B20 NiSi [P213] by DFT (LDA) => density of states within about 0.2 eV of the Fermi energy 0.331 states/eV per atom
H2 Si1 Te1 [P4/mmm] by WC => density of states within about 0.2 eV of the Fermi energy 0.339 states/eV per atom
Al1 Ni1 [R-3m], (0001) biaxial strain, ε = +1.5% by DFT-PBEsol => density of states within about 0.2 eV of the Fermi energy 0.382 states/eV per atom, mean Fermi velocity ⟨vF⟩ 6.600 10⁵ m/s, strain energy 4.589 meV per atom, ⟨σ∥⟩ (tension positive) 4.078 GPa
Cl1 N1 Ni2 [P3m1] by DFT-PBE => density of states within about 0.2 eV of the Fermi energy 0.769 states/eV per atom, mean Fermi velocity ⟨vF⟩ 2.528 10⁵ m/s
CoAl [R-3m], -2% biaxial strain in the (0001) plane by DFT-PBEsol => density of states within about 0.2 eV of the Fermi energy 0.982 states/eV per atom, mean Fermi velocity ⟨vF⟩ 3.357 10⁵ m/s, max. atomic spin moment ms 0.429 μ_B, strain energy 9.689 meV per atom, ⟨σ∥⟩ (tension positive) -6.237 GPa
SnReS2Se2 [P2/m] by MS2 => density of states within about 0.2 eV of the Fermi energy 0.573 states/eV per atom
Hf1 Zr1 [Pm-3m] by DFT-PBE => density of states within about 0.2 eV of the Fermi energy 1.837 states/eV per atom, mean Fermi velocity ⟨vF⟩ 3.732 10⁵ m/s, ΔE (vs. P-6m2 phase) 134.4 meV per atom
Ca1 Co2 O5 Sr1 [Pmmm] by DFT-PBE => density of states within about 0.2 eV of the Fermi energy 0.632 states/eV per atom, spin polarization P close to the Fermi level -84.80 %, max. atomic spin moment ms 2.112 μ_B